DFT results

[optB88-vdW//r2SCAN+rVV10] (101) face of α-cristobalite (SiO2) bearing 4.9 silicon–hydrogen bonds per square nanometer, reaction Si-H* + MoOCl4 → Si-(MoOCl4·H)*, surface cell area 1.63 nm² (remark: r2SCAN+rVV10 missed its lab check on barriers): surface reaction barrier starting from the adsorbed state = 1.33 eV, transition-state energy referenced to the reactants at infinite separation = 0.70 eV
[RPBE//r2SCAN+rVV10] fluorine-passivated α-Al2O3(0001) with 10.2 fluorine atoms per nm², ligand transfer F* + AlCl(CH3)2 → CH3* + AlFCl(CH3), which hands CH3 to a top Al atom (originally bonded to 2 O and 2 F), 1.37 nm² supercell (remark: r2SCAN+rVV10 missed its lab check on barriers; a higher saddle may lie on the way; the starting site has a lower form): E(TS) − E(adsorbed state) = 0.70 eV, energy of the TS referenced to the separated reactants = 0.03 eV, reverse activation energy from the adsorbed products = 0.25 eV, overall activation barrier including product desorption (maximum energy increase from any state to a subsequent one) = 0.70 eV
[HSE06-D3(BJ)//r2SCAN+rVV10 with a ωB97M-V cluster correction] Si0.5Ge0.5(100)-(2×1):F (one F per dimer atom), etch step (*Si)2SiF2 + HF(g) → (*Si)SiF3 + *SiH (HF breaking the Si-Si back bond; once the site has reacted with 1 F2), central Si, starting bonds to F/F/Si/Si = 1.59/1.59/2.33/2.34 Å, dissociation of the 2.34 Å bond, 1.22 nm² per cell (remark: r2SCAN+rVV10 missed its lab check on barriers; one random arrangement of the alloy): E_act (adsorbed reactants → TS) = 1.68 eV, ΔE‡ measured from the separated reactants = 1.26 eV, backward barrier = 2.55 eV
[r2SCAN+rVV10] otherwise hydrogen-terminated Si(001) 2x1 surface with rebonded SB-type steps, reaction SiH3CH3(g) → SiH3* + CH3* (dissociative adsorption) at two neighbouring rebonded atoms at a step's foot (bare Si and bare Si), 4.73 nm² supercell (remark: this method missed its lab check on barriers): barrier height referenced to the adsorbed state = 1.01 eV, apparent barrier referenced to separated reactants = 0.70 eV, reverse activation barrier E_a(rev) = 3.20 eV, maximum uphill energy along the reaction pathway, from any state to any later one = 1.01 eV
[RPBE//r2SCAN+rVV10] adsorbate-free β-Si3N4(0001), etch step *NH + HBr(g) → Br (on 1 Si) + *NH-H (HBr splitting its H-Br bond; once the site has reacted with 1 HBr), cell area 1.50 nm² (remark: not checked against measurements; the surface is metastable, as it has a lower form): E_act (adsorbed reactants → TS) = 0.10 eV, ΔE‡ measured from the separated reactants = -0.12 eV, backward barrier = 1.15 eV
[rev-vdW-DF2//r2SCAN+rVV10] a-HfO2 slab with 6.7 surface OH per nm², reaction O-H* + Hf(NMe2)4 → O-Hf(NMe2)3* + HNMe2 (Hf(NMe2)4 = tetrakis(dimethylamido)hafnium) at a full inhibitor layer of 1,3-dimethylimidazol-2-ylidene (bound by IMe + H* → C5H9N2*; 0.8 per nm²), surface cell area 1.19 nm² (remark: not checked against measurements; crowded by its periodic images; one patch of a glass that a learned potential made): surface reaction barrier starting from the adsorbed state = 0.08 eV
[optB88-vdW//r2SCAN+rVV10] 0.50 ML O/Mo(110) in the (2×1) phase (3-fold hollow sites), reaction aniline → NHPh* + H* (by N-H scission, on the surface's metal atoms), surface cell area 1.12 nm² (remark: r2SCAN+rVV10 missed its lab check on barriers): surface reaction barrier starting from the adsorbed state = 1.20 eV, transition-state energy referenced to the reactants at infinite separation = -0.15 eV
[ωB97M-V//r2SCAN+rVV10 with a CCSD(T) cluster correction] (2×1) phase of Br-covered Ge(001), reaction H2(g) + Br* → H* + HBr(g) (exchange with a surface group; the two bonds swap partners) at a surface Ge atom, 2.56 nm² supercell (remark: not checked against measurements): barrier height referenced to the adsorbed state = 1.99 eV, apparent barrier referenced to separated reactants = 1.94 eV, reverse activation energy from the adsorbed products = 1.49 eV
[rev-vdW-DF2//r2SCAN+rVV10] (0001) face of 4H-SiC with a single OH on every outermost silicon, reaction O-H* + MoCl5 → O-MoCl4* + HCl, surface cell area 0.98 nm² (remark: r2SCAN+rVV10 missed its lab check on barriers; a higher saddle may lie on the way; on the hexagonally stacked one of this polytype's two terraces): surface reaction barrier starting from the adsorbed state = 0.77 eV, transition-state energy referenced to the reactants at infinite separation = 0.38 eV
[r2SCAN+rVV10] bare Cu(111), reaction HfCp(NMe2)3 → Hf(C5H5)(NMe2)2* + NMe2* (HfCp(NMe2)3 = (cyclopentadienyl)tris(dimethylamido)hafnium) at a full inhibitor layer of CF3COOH (bound by CF3COOH → C2O2F3* + ½ H2; 6.1 per nm²), 1.48 nm² cell (remark: not checked against measurements; a lower path may exist; from a constrained structure, not a true saddle; the adsorbed precursor is ionized, so this holds only at about one per cell; the inhibitors move aside, over an unknown barrier): surface reaction barrier starting from the adsorbed state = 5.74 eV
[ωB97M-V//r2SCAN+rVV10] adsorbate-free (10-10) surface of wurtzite-type ZnO, reaction HfCl4 → HfCl3* + Cl* (dissociative adsorption), 1.34 nm² supercell (remark: r2SCAN+rVV10 missed its lab check on barriers): barrier height referenced to the adsorbed state = 0.39 eV, apparent barrier referenced to separated reactants = -3.83 eV, reverse activation barrier E_a(rev) = 0.14 eV
[rev-vdW-DF2//r2SCAN+rVV10] bare Ru(0001), reaction TiCl2* → TiCl* + Cl* (further dissociation; following TiCl4 → TiCl3* + Cl* and then TiCl3* → TiCl2* + Cl*; the grafted Ti is bonded to four Ru of the surface), 1.01 nm² cell (remark: not checked against measurements): activation barrier = 0.69 eV, reverse activation barrier E_a(rev) = 0.02 eV